At the r2SCAN level, an O atom (neighbours Ga at 1.77 Å (which has 3 O), Ga at 1.88 Å (5 O), Zn at 2.00 Å (4 O); 3.02 Å from the defect) at an O vacancy (charge +1; the missing O was bonded to 2 Ga and 1 Zn; nearest metals Ga at 1.8 Å, Ga at 1.8 Å, Zn at 2.4 Å, Ga at 3.9 Å and In at 3.9 Å) in amorphous InGaZnO4 (remark: not checked against measurements; a learned potential made the glass; this form is never the stable one in HSE06) shows a ¹⁷O isotropic hyperfine coupling constant of -26.0 MHz, a ¹⁷O hyperfine coupling Axx (smallest-magnitude principal value) of -12.8 MHz, an oxygen-17 principal hyperfine parameter A of intermediate magnitude of -13.1 MHz and an oxygen-17 principal hyperfine parameter A of largest magnitude of -52.1 MHz.
According to r2SCAN, an O atom (neighbours Ga at 1.81 Å (which has 4 O), Ga at 1.82 Å (3 O); 3.04 Å from the defect) at an O vacancy holding one H (charge 0; as H on metal; the missing O was bonded to 1 Ga and 3 Zn; nearest metals Zn at 1.4 Å, Ga at 1.8 Å, Ga at 3.2 Å, Zn at 3.4 Å and Ga at 3.6 Å) in amorphous oxide with a metal composition of In:Ga:Zn = 1:3:2 (remark: not checked against measurements; a learned potential made the glass; this form is never the stable one in HSE06) has a ¹⁷O isotropic hyperfine coupling constant of -13.0 MHz, a ¹⁷O hyperfine coupling Axx (smallest-magnitude principal value) of -2.6 MHz, an oxygen-17 principal hyperfine parameter A of intermediate magnitude of -2.9 MHz and an oxygen-17 principal hyperfine parameter A of largest magnitude of -33.5 MHz.
According to r2SCAN, an O atom (neighbours Zn at 1.97 Å (which has 4 O), Zn at 2.05 Å (4 O), In at 2.15 Å (4 O), In at 2.21 Å (6 O); 3.51 Å from the defect) at an O vacancy (charge +1; the missing O was bonded to 1 In and 3 Zn; nearest metals In at 1.9 Å, Zn at 2.0 Å, Zn at 2.1 Å, Zn at 2.3 Å and Zn at 3.4 Å) in indium zinc oxide (amorphous, 1 In per 3 Zn) (remark: not checked against measurements; a learned potential made the glass; it may ionize in a larger cell; this form is never the stable one in HSE06) has a ¹⁷O isotropic hyperfine coupling constant of -29.5 MHz, a ¹⁷O hyperfine coupling Axx (smallest-magnitude principal value) of -23.1 MHz, an oxygen-17 principal hyperfine parameter A of intermediate magnitude of -23.3 MHz and an oxygen-17 principal hyperfine parameter A of largest magnitude of -42.1 MHz.
According to LAK on r²SCAN geometries, an O atom (neighbours Ga at 1.84 Å (which has 4 O), Zn at 1.96 Å (4 O), Zn at 2.05 Å (4 O); 5.2 Å from the defect) at an O vacancy (charge +1; the missing O was bonded to 3 Ga; nearest metals Ga at 1.5 Å, Ga at 2.2 Å, Ga at 2.6 Å, Zn at 3.3 Å and Ga at 3.3 Å) in gallium zinc oxide (amorphous, 2 Ga per 1 Zn) (remark: not checked against measurements; a learned potential made the glass; this form is never the stable one in HSE06) has a ¹⁷O isotropic hyperfine coupling constant of -70.8 MHz, a ¹⁷O hyperfine coupling Axx (smallest-magnitude principal value) of -59.8 MHz, an oxygen-17 principal hyperfine parameter A of intermediate magnitude of -60.0 MHz and an oxygen-17 principal hyperfine parameter A of largest magnitude of -92.5 MHz.
According to HSE06 on r²SCAN geometries, an O atom (neighbours Ga at 1.85 Å (which has 4 O), Ga at 1.92 Å (3 O), Ga at 1.92 Å (5 O); 3.23 Å from the defect) at an O vacancy (charge +1; the missing O was bonded to 2 Ga; nearest metals Ga at 1.7 Å, Ga at 1.9 Å, Ga at 3.0 Å, Ga at 3.5 Å and Ga at 3.6 Å) in amorphous Ga2O3 (remark: not checked against measurements; a learned potential made the glass; this form is never the stable one in HSE06) has a ¹⁷O isotropic hyperfine coupling constant of -64.5 MHz, a ¹⁷O hyperfine coupling Axx (smallest-magnitude principal value) of -52.9 MHz, an oxygen-17 principal hyperfine parameter A of intermediate magnitude of -53.4 MHz and an oxygen-17 principal hyperfine parameter A of largest magnitude of -87.3 MHz.
At the LAK on r²SCAN geometries level, an O atom (neighbours Zn at 2.00 Å (which has 4 O), In at 2.12 Å (4 O), In at 2.16 Å (5 O), In at 2.32 Å (5 O); 3.01 Å from the defect) at an O vacancy (charge +1; the missing O was bonded to 3 In and 1 Zn; nearest metals In at 2.2 Å, In at 2.3 Å, Zn at 2.6 Å, In at 2.6 Å and Ga at 3.3 Å) in amorphous In-Ga-Zn oxide (In:Ga:Zn = 4:1:1) (remark: not checked against measurements; a learned potential made the glass; it may ionize in a larger cell; this form is never the stable one in HSE06) shows a ¹⁷O isotropic hyperfine coupling constant of -110 MHz, a ¹⁷O hyperfine coupling Axx (smallest-magnitude principal value) of -100 MHz, an oxygen-17 principal hyperfine parameter A of intermediate magnitude of -101 MHz and an oxygen-17 principal hyperfine parameter A of largest magnitude of -129 MHz.
According to r2SCAN, an O atom (neighbours Zn at 1.92 Å (which has 4 O), Zn at 1.94 Å (4 O), In at 2.20 Å (4 O), In at 2.30 Å (6 O); 2.79 Å from the defect) at an O vacancy (charge +1; the missing O was bonded to 1 In, 1 Ga and 2 Zn; nearest metals Ga at 1.9 Å, In at 2.0 Å, Zn at 2.0 Å, Zn at 2.8 Å and Zn at 2.9 Å) in amorphous oxide with a metal composition of In:Ga:Zn = 5:1:6 (remark: not checked against measurements; a learned potential made the glass; it may ionize in a larger cell; this form is never the stable one in HSE06) has a ¹⁷O isotropic hyperfine coupling constant of -38.6 MHz, a ¹⁷O hyperfine coupling Axx (smallest-magnitude principal value) of -30.7 MHz, an oxygen-17 principal hyperfine parameter A of intermediate magnitude of -30.8 MHz and an oxygen-17 principal hyperfine parameter A of largest magnitude of -54.3 MHz.
According to LAK on r²SCAN geometries, an O atom (neighbours Zn at 1.95 Å (which has 4 O), Zn at 1.98 Å (5 O), Zn at 2.03 Å (5 O), Zn at 2.12 Å (4 O); 2.5 Å from the defect) at interstitial H (charge 0; as H on metal; nearest metals Zn at 1.7 Å, Zn at 2.0 Å, Zn at 3.0 Å, Zn at 3.2 Å and In at 3.3 Å) in amorphous oxide with a metal composition of In:Ga:Zn = 1:1:4 (remark: a learned potential made the glass; the structure isn't a minimum in HSE06; this form is never the stable one in HSE06) has a ¹⁷O isotropic hyperfine coupling constant of -43.8 MHz, a ¹⁷O hyperfine coupling Axx (smallest-magnitude principal value) of -16.4 MHz, an oxygen-17 principal hyperfine parameter A of intermediate magnitude of -16.7 MHz and an oxygen-17 principal hyperfine parameter A of largest magnitude of -98.2 MHz.